At the DFT (r2SCAN) level, an In atom (bonded to 6 O; 3.80 Å from the defect) at interstitial H (charge +1; as a hydroxyl; nearest metals Ga at 2.3 Å, Ga at 2.5 Å, In at 3.2 Å, Ga at 3.4 Å and In at 3.5 Å) in amorphous InGaZnO₄ cooled from the melt at 270 K/ps (remark: not checked against measurements; a learned potential made the glass; includes a lasting rearrangement of the glass; without the cell's charged background, about 0.2 eV higher per unit of positive charge; with the core hole its sign may differ) shows an initial-state In 1s binding-energy shift (relative to its element's mean in the defect-free film) of 0.02 eV and an initial-state In 1s binding-energy shift (relative to the same atom without the defect) of 0.15 eV.